DFT results

* amorphous Zr0.45Sc0.29Ta0.19Mg0.07O1.88: r2SCAN+rVV10 (remark: a learned potential made the glass) phonon heat capacity Cv(500 K) in the harmonic approximation 0.534 J/g·K, phonon heat capacity Cv(600 K) in the harmonic approximation 0.552 J/g·K
* Ni0.55Ta0.2Al0.1Si0.15 glass: r²SCAN (remark: a learned potential made the glass; this method failed its lab check) κ_tot at 600 K 8.35 W m-1 K-1